DFT results

harmonic transition-state theory on RPBE//rev-vdW-DF2 gives the reaction Ru(cymene)(tmm)* → Ru(cyclo[C(CH(CH3)2)CHCHC(CH2)CHCH])(tmm)* + H* on Ru(0001) precovered with 7.5 O per nm² (1.59 nm² cell, cymene: p-cymene, tmm: trimethylenemethane) (remark: the barrier may be too high, as the path starts above the reactants' lowest state; may be too fast, as any rise to the separated fragments isn't counted; the reactant is unbound in this method, so this means little) a log10 k_fwd (s⁻¹) at 200 °C of -5.1, a log10 k_fwd (s⁻¹) at 300 °C of -2.2 and a log10 k_fwd (s⁻¹) at 400 °C of -0.1.